DFT results

Within PET-OMat-S (machine-learned potential), the monoclinic Ga2Al2P3As(0 1 0) surface (Cm) (3.9 Å thick) is found to have a surface energy of 0.61 J/m2.